Simulation summary

r²SCAN ΔSCF predicts that an O atom (neighbours Ga at 1.81 Å (which has 4 O), Zn at 1.91 Å (4 O), In at 2.13 Å (5 O); 2.66 Å from the defect) at interstitial H (charge -1; as H on metal; nearest metals In at 1.8 Å, Zn at 2.7 Å, Zn at 2.7 Å, Ga at 2.9 Å and Ga at 3.3 Å) in amorphous InGaZnO4 of low density (5.24 g/cm³) (remark: not checked against measurements; a learned potential made the glass; usually not the lowest form at this charge; without the cell's charged background, about 0.2 eV higher per unit of positive charge) has an O 1s XPS binding energy shift vs. the mean over O atoms in the defect-free film of -0.38 eV.